First-principles data

With DFT-LDA, we obtain for Zn3In2S6 (P3m1) a calculated gap between filled and empty levels of 0.043 eV.
With DFT (PBEsol), we obtain for a neutral N vacancy (V_N) (next to 1 Si) in Hf3Si3N8 (R3) (28 atoms/cell) a net spin moment of the cell of 1 μB and a largest spin moment on one atom of 0.230 μB.
Calculations on a (100) slab of ThCr2Si2-type BaPd2As2 (I4/mmm) (4.4 Å thick film) with DFT (PBEsol) yield a mean distance to the nearest neighbour of 2.580 Å, a distance between the film's outermost nuclei of 2.397 Å and a shortest distance between two atoms of 2.468 Å.
Calculations on Pb6Zn2Se3Te5 (Amm2) with GFN1-xTB (tight binding) yield a volume of 27.4 Å³/atom.